Simulation summary

At the r2SCAN+rVV10 level, a 4-atom Cu cluster on CH3-terminated Si(111), with one CH3 per top-layer Si atom (putative global minimum, unreacted with the surface) (remark: this method missed its lab check) shows an E/atom above the bulk metal of 2.19 eV, a cohesive energy per atom of the adsorbed cluster, including its bonding to the surface, vs. free atoms (positive = bound) of 1.95 eV and an E_frag (2 + 2 atoms, fragments adsorbed) of 1.72 eV.